First-principles data

| formula | symmetry | case | functional | result |
|---|---|---|---|---|
| black P | Cmce | P 2p photoelectron line, reference: CoP, in space group 62 | r2SCAN | EB referred to the Fermi level 129.98 eV; core-level binding energy shift 0.48 eV; initial-state shift -0.11 eV; BE shift due to core-hole screening 0.58 eV |
| Mn4Al11 | P-1 | Al 2p core level, reference: aluminium, in space group 225 | r2SCAN | EB referred to the Fermi level 72.33 eV; core-level binding energy shift -0.37 eV; initial-state shift -0.61 eV; BE shift due to core-hole screening 0.24 eV |
| O₁₀Sr₄V₃ | Immm | V 2p3/2 photoelectron line | r2SCAN+U | EB referred to the Fermi level 515.36 eV |
| Mo3Al2C | P4132 | C 1s core level | HSE06 | EB referred to the Fermi level 282.83 eV |
| hexagonal Ge₂Sb₂Te₅ | - | Te 3d photoelectron line, reference: NiTe2, in space group 164 | r2SCAN | EB referred to the Fermi level 572.95 eV; core-level binding energy shift 0.33 eV; initial-state shift 0.04 eV; BE shift due to core-hole screening 0.30 eV |
| IrPtSi₄Y₂ | Amm2 | Ir 4f7/2 photoelectron line | HSE06 | EB referred to the Fermi level 59.72 eV |
| CuTi₂ | I4/mmm | Cu 2p photoelectron line, reference: copper, in space group 225 | r2SCAN | EB referred to the Fermi level 933.17 eV; core-level binding energy shift 0.47 eV; initial-state shift 0.78 eV; BE shift due to core-hole screening -0.31 eV |
| MgOY₃ | Pm3̄m | O 1s photoelectron line, reference: IrO2, in space group 136 | r2SCAN | EB referred to the Fermi level 531.30 eV; core-level binding energy shift 1.30 eV; initial-state shift 0.75 eV; BE shift due to core-hole screening 0.55 eV |
| BPd₃ | Pnma | Pd 3d photoelectron line, reference: palladium, in space group 225 | r2SCAN | EB referred to the Fermi level 336.13 eV; core-level binding energy shift 1.05 eV; initial-state shift 0.51 eV; BE shift due to core-hole screening 0.53 eV |
| AgNi2CoF8 | Cmmm | Ag 3d core level, reference: silver, in space group 225 | r2SCAN | EB referred to the Fermi level 365.00 eV; core-level binding energy shift -3.30 eV; initial-state shift -2.13 eV; BE shift due to core-hole screening -1.17 eV |
| B2 AlIr | - | Al 2p photoelectron line, reference: aluminium, in space group 225 | r2SCAN | EB referred to the Fermi level 73.58 eV; core-level binding energy shift 0.88 eV; initial-state shift 0.21 eV; BE shift due to core-hole screening 0.67 eV |
| C15 Co₂Nb | - | Co 2p photoelectron line, reference: CoTe2, in space group 164 | r2SCAN | EB referred to the Fermi level 778.56 eV; core-level binding energy shift 0.50 eV; initial-state shift 0.87 eV; BE shift due to core-hole screening -0.37 eV |